Crystal, Symmetry, Theory, Highest polar LO phonon frequency [cm^-1]
ZnInAsSe, R3m, r²SCAN and r²SCAN+rVV10, 254
BaCaZnAs2, Cmc21, r²SCAN and r²SCAN+rVV10, 255